r²SCAN predicts that TiMoAl$_2$ [Imm2, No. 44] has an average Fermi velocity of 2.784 10⁵ m/s.

WC predicts that the (110) Ta$_2$AuAl surface [P4/mmm, No. 123] (8.1 Å slab) has a density of states within about 0.2 eV of the Fermi energy of 0.577 states/eV per atom.

PBEsol predicts that Si6CGe5 [Pm] has a density of states within about 0.4 eV of the Fermi energy of 0.100 states/eV per atom.

r²SCAN predicts that the (11$\bar{2}$0) Sc$_4$Pt$_2$CuZn surface [R$\bar{3}$m, No. 166] (9.2 Å slab) has a ⟨d$_{NN}$⟩ of 2.702 angstrom, a slab thickness between the outermost nuclei of 7.154 angstrom and a minimum interatomic distance of 2.610 angstrom.

vdW-DF2 gives the (110) Ti$_3$GeC surface [Cmcm, No. 63] (6.0 Å slab) a density of states within about 0.2 eV of the Fermi energy of 0.989 states/eV per atom.

PBEsol predicts that CaLa2RhS4O2 [P-1] has a ΔE$_f$ of -2.0 eV per atom.

HSE06 predicts that the (11$\bar{2}$0) Li$_4$SrAs$_2$ surface [R$\bar{3}$m, No. 166] (10.9 Å slab) has a calculated direct band gap of 1.659 eV.

HISS gives neutral boron in an interstitial position in Mg$_4$Zn$_3$ [R$\bar{3}$, No. 148] (supercell size: 28 atoms) a density of states within about 0.4 eV of the Fermi energy of 0.261 states/eV per atom.